Computed values

formula	symmetry	system	theory	atomic volume [Å3/atom]
Pb2AlNbO6	Fm-3m	-	SevenNet-0+D3(BJ) (machine-learned potential)	12.3
AlCr<sub>2</sub>Mn<sub>3</sub>	P4/mmm	ε<sub>biax</sub> = +0.75% in the (100) plane	GGA-PBEsol	11.2
AsCa<sub>2</sub>Pd<sub>3</sub>	R-3m	-	PET-OMat-S (machine-learned potential)	19.3
CdF<sub>6</sub>Si	R-3	-	BEEF-vdW	13.3